{"compound": "tetragonal CuZrTeO6", "space_group": "P4_2nm", "method": "PBE+U", "maximum spin magnetic moment on a single atom [μB]": 0.823}
{"compound": "TaNb2N3", "space_group": "P-3m1", "system": "at 5 GPa", "method": "MACE-MPA-0 (machine-learned potential)", "remark": "doubtful: it relaxed to a cell whose proportions differ from the given one's by over 8%", "V/N [Å³ per atom]": 11}
{"compound": "monoclinic Pt3S2Se4", "space_group": "Cm", "system": "+2% [001] uniaxial strain", "method": "GFN1-xTB (tight binding)", "remark": "doubtful: it relaxed to a cell whose proportions differ from the given one's by over 8%", "V/N [Å³ per atom]": 19}
{"compound": "HfGeSi4P8", "space_group": "I-4", "method": "PBEsol", "heat of formation [eV per atom]": -0.1}